Calculations on Cr2Ge3O12 [P21/c] with r2SCAN+rVV10 yield a calculated energy gap of 0.8 eV.

Calculations on the (11-20) surface of Li4HgSn3F18 [R-3] with r2SCAN+rVV10 yield an E_surf of 0.6 J/m2.

Calculations on Mg8ZnSe9 [#156] with r2SCAN+rVV10 yield a ΔH_f of -1.4 eV atom⁻¹.

Calculations on Li8Al2S7 [#2] with r2SCAN yield a rigidity modulus of 20 GPa and a modulus of elasticity of 49 GPa.

Calculations on BaGa12O19 [P63mc] with HSE06 yield a calculated energy gap of 4.1 eV.

Calculations on zinc(II) sulfide [#136] with r2SCAN+rVV10 yield a net magnetic moment μ of 0.0 μB per atom.

With r2SCAN, we obtain for Sc4Ir5Ga [#123] a net magnetic moment μ of 0.0 μB per atom.

Calculations on Cu12Zn6Ge5PoSe24 [#5] with HSE06 yield a volume per atom of 23 Å³/atom.